r²SCAN predicts that a random alloy of ZnSn<sub>0.375</sub>Ge<sub>0.625</sub>P<sub>2</sub> (#122) has a volume of 20.9 Å³ per atom. r²SCAN with HSE06 band edges gives interstitial H in MgCd3O4 (P-43m) (in the growth that favours it most) a formation energy at the VBM for charge state +1 of -1.40 eV and a formation energy at the VBM for charge state 0 of 0.40 eV. r²SCAN+rVV10 with HSE06 band edges gives the Te<sub>Sb</sub> defect in Ba<sub>5</sub>Sb<sub>4</sub> (#64) (crystallographic site 8d, x/a = 0.2, y/b = 0, z/c = 0) a (1+/0) level relative to the valence band maximum of 0.34 eV, a (1+/0) level's depth below the conduction band minimum of 0.38 eV, a (0/1−) level relative to the valence band maximum of 0.43 eV and a (0/1−) level's depth below the conduction band minimum of 0.30 eV. HSE06 predicts that a N<sub>i</sub>-S<sub>Si</sub> pair in diamond cubic Si has a spin magnetic moment in the +1 charge state of 0 μB and a spin magnetic moment in the 0 charge state of 1 μB.